Compound	System	Method	Remark	Initial-state Zn 1s binding-energy shift (relative to its element's mean in the defect-free film) [eV]	Initial-state Zn 1s binding-energy shift (relative to the same atom without the defect) [eV]
amorphous gallium zinc oxide with an atomic Ga:Zn ratio of 1:5	Zn atom (bonded to 4 O; 3.19 Å from the defect) at interstitial H (charge -1; as H on metal; nearest metals Zn at 1.7 Å, Zn at 1.7 Å, Ga at 2.9 Å, Zn at 3.2 Å and Zn at 3.2 Å)	r²SCAN	not checked against measurements; a learned potential made the glass; usually not the lowest form at this charge; without the cell's charged background, about 0.2 eV higher per unit of positive charge; with the core hole its sign may differ	-0.54	-0.17